Computed values

| Compound | Case | Method | Remark | Number of contacts per unit area between film Hf and electrode N atoms [per nm²] | Shortest contact distance between film Hf and electrode N atoms [angstrom] | Average Hf(film)–N(electrode) contact distance [angstrom] | Number of contacts per unit area between film Zr and electrode Nb atoms [per nm²] | Shortest contact distance between film Zr and electrode Nb atoms [angstrom] | Average Zr(film)–Nb(electrode) contact distance [angstrom] |
|---|---|---|---|---|---|---|---|---|---|
| short-circuited capacitor of orthorhombic Pca2_1 Hf<sub>0.5</sub>Zr<sub>0.5</sub>O<sub>2</sub>(001) with NbN(001) electrodes | 8 cation planes thick, ordered alloy, rock-salt NbN strained to fit the film, abrupt single-domain model, polarization counted from cubic fluorite, at the interface that the polarization points away from | r²SCAN+rVV10 | not checked against measurements; the electrode is strained by up to 6.6%; the film became distorted at an interface; the film reconstructed here | 3.8 | 2.53 | 2.59 | 11.4 | 3.17 | 3.40 |